Simulation summary

[r²SCAN] NpNiRbS4 (P21/m): mean Bader charge (Rb) = 0.84 e, mean Bader charge (Ni) = 0.62 e, mean Bader charge (Np) = 2.02 e, mean Bader charge (S) = -0.87 e